Calculated properties

At the Boltzmann equation in r²SCAN level, CsCl-type AlSc (temperature: 300) (remark: without scattering by electrons; metallic, and in good metals electrons carry most of the heat; the lattice part leaves out scattering by electrons, so may be too high) shows a mean lattice thermal conductivity at 300 K by the Boltzmann equation in r2SCAN of 15.47 W/(m K), a lattice thermal conductivity in its worst direction at 300 K by the Boltzmann equation in r2SCAN of 15.47 W/(m K) and a ratio of the best direction's lattice thermal conductivity to the worst's at 300 K by the Boltzmann equation in r2SCAN of 1.00. According to Boltzmann equation in r²SCAN, InCu2BSe4 (space group I-4, No. 82) (temperature: 300) has a mean lattice thermal conductivity at 300 K by the Boltzmann equation in r2SCAN of 3.36 W/(m K), a lattice thermal conductivity in its worst direction at 300 K by the Boltzmann equation in r2SCAN of 3.30 W/(m K), a ratio of the best direction's lattice thermal conductivity to the worst's at 300 K by the Boltzmann equation in r2SCAN of 1.03, a mean width of the phonons, as a share of their frequency, at 300 K by the Boltzmann equation in r2SCAN of 3.09 % and a share of the lattice thermal conductivity that is tunnelling between modes at 300 K by the Boltzmann equation in r2SCAN of 4.09 %.